Computed values

According to DFT-PBEsol, a sheet of Y$_{6}$I$_{5}$Cl (remark: doubtful: the cell and its end members may not have kept one structure) has an energy of mixing from YCl and YI as such sheets of -0.117 meV/atom.

According to MACE-MPA-0 (machine-learned potential), a sheet of Y$_{3}$ICl$_{2}$ (remark: doubtful: the cell and its end members may not have kept one structure) has an energy of mixing from YCl and YI as such sheets of -7.747 meV/atom.